DFT results

At the HSE06 level, C₇H₂N₄O₄ (space group No. 14) shows a computed direct band gap of 2.23 eV and a computed SOC-corrected band gap of 2.19 eV.